Simulation summary

formula, symmetry, theory, remark, largest spin moment on one atom [μB]
tetragonal NaLi₂CrO₄, No. 121, r²SCAN+rVV10, -, 0.974
rhombohedral LiFeC₂O₆, No. 148, vdW-DF-C09, not the ground state, 4.001
rhombohedral samarium oxyfluoride, -, r²SCAN, -, 4.836
CaCrF6, R-3, HISS, doubtful: it relaxed to a cell whose proportions differ from the given one's by over 8%, 1.726